DFT results

[rev-vdW-DF2] reaction IrO(chd)* → Ir(chd)* + O* on Ir(111), chd: 1,3-cyclohexadiene: r(Ir···O) of the scissile bond in the transition structure = 2.39 Å, ν‡ (magnitude of the imaginary frequency, fixed slab) = 123 cm⁻¹, net atomic Bader charges summed over the adsorbate in the transition state = -0.35 e, ΔZPE‡ (forward) = 0.01 eV
[rev-vdW-DF2] reaction Ir(acac)(CO)* → Ir(CO)* + acac* on Al/Ir-terminated IrAl(110), acac: acetylacetonate (remark: the barrier may be far too high, as the path may not begin at the reactant's lowest pose): r(Ir···O) of the scissile bond in the transition structure = 3.54 Å, ν‡ (magnitude of the imaginary frequency, fixed slab) = 43 cm⁻¹, net atomic Bader charges summed over the adsorbate in the transition state = -1.57 e, ΔZPE‡ (forward) = -0.05 eV